DFT results

With PBEsol, we obtain for the (010) face of Sr2FeTaO6 (P2_1/c, No. 14) (5.6 Å film) (remark: not the ground state) an ionization energy of 3.4 eV. Calculations on Sn substituting for P (site 1 of 2) in CaP (P-62m) (1 in 18) with r2SCAN+rVV10 (remark: doubtful) yield a net spin magnetization integrated over the cell of 0.499 μ_B and a largest on-site spin moment of 0.073 μ_B. With r2SCAN+rVV10, we obtain for the (101) face of NiCu4Al5 (P4/mmm, No. 123) (5.8 Å film) a work function of 4.4 eV. With r2SCAN+D3(BJ)-ATM+SOC, we obtain for CsK2At3 (P-3m1, No. 164) a m_e* of 0.28 m0. With PET-OMat-S (machine-learned potential), we obtain for In5PAs2Sb2 (I-4m2) a volume per atom of 32 Å³/atom. With r2SCAN, we obtain for a neutral Se-on-S antisite in HgZn2SSe2 (I-4m2) (30-atom cell) an average displacement of first-nearest-neighbor atoms away from the defect site of 0.092 Å and a maximum change in position of a host atom of 0.092 Å. With r2SCAN, we obtain for the (001) face of thallous carbonate (C2/m, No. 12) (12.8 Å film) an electron affinity χ of 2.6 eV. Calculations on a neutral Zn-on-Au antisite in RbAuZnS2 (Cmme) (30-atom cell) with HSE06 yield a computed maximum gap around the Fermi energy of 2.223 eV and a computed highest occupied to lowest unoccupied eigenvalue gap of 0.000 eV.